Task: estimate the r2SCAN result for Te(O) in α-aluminum(III) oxide (net magnetization 1 μB (q = +1), 0 μB (q = 0)) (remark: such values missed their lab check).
Answer: Franck–Condon shift d_FC in charge state +1, from the geometry of charge state 0 1.24 eV, Huang–Rhys factor in charge state +1, starting from the geometry of charge state 0 28, effective phonon energy at charge +1, +1/0 configuration coordinate 35 meV, Franck–Condon shift d_FC in charge state 0, from the geometry of charge state +1 1.34 eV, Huang–Rhys factor in charge state 0, starting from the geometry of charge state +1 31 and effective phonon energy at charge 0, +1/0 configuration coordinate 34 meV

Task: estimate the HISS result for N(O) in HfO2 (hafnium(IV) oxide) (Pca2_1, orthorhombic) (O site with 3 Hf ligands, mean bond length 2.10 Å, net spin moment 1 μB when the charge is 0 and 0 μB when it is -1, metastable geometry at charge -1) (remark: such values missed their lab check).
Answer: Franck–Condon shift d_FC in charge state 0, from the geometry of charge state -1 1.32 eV, Huang–Rhys factor in charge state 0, starting from the geometry of charge state -1 38, effective phonon energy at charge 0, 0/-1 configuration coordinate 30 meV, Franck–Condon shift d_FC in charge state -1, from the geometry of charge state 0 1.31 eV, Huang–Rhys factor in charge state -1, starting from the geometry of charge state 0 36 and effective phonon energy at charge -1, 0/-1 configuration coordinate 31 meV